HSE gives a (0001) film of Ir (about 13 Å thick, with Pd for the outermost Ir) an E_vac − E_F of 4.85 eV. r²SCAN gives Ba₆AlIn₃O₁₂ in Amm2, no. 38 a formation energy per atom of -2.60 eV/atom. BLYP gives the (010) surface of Ba2AuCu in Amm2 (9.1 Å film) (remark: doubtful: it includes the strain energy of another functional's geometry) a surface energy σ of 0.63 J/m2. r²SCAN gives a Zn-for-Al substitution (ZnAl) (site 1 of 2) in InGaAl₂N₄ in I4̄, no. 82 (substituted fraction x = 1/8) a unit-cell parameter a of 4.559 Å, a lattice parameter c of 9.166 Å, an average of the 4 shortest interatomic distances from the doping site of 2.010 Å and a ΔV_atom/V_atom of 0.956 %.